crystal  case  method  remark  volume/cation [Å^3]  mean in-plane stress (tensile positive) [GPa]
charge-compensated Ga-doped tetragonal ZrO2 (P42/nmc) with Ga on 6.25% of cation sites and vacancies on 1.56% of O sites  lattice-matched to the polar phase's (001) plane under +1% biaxial strain, own minimum-energy orientation, cation disorder from a single Zr30Ga2O63 SQS  r²SCAN+rVV10  the tetragonal cell is distorted, and is tetragonal only on average  34.19  4.0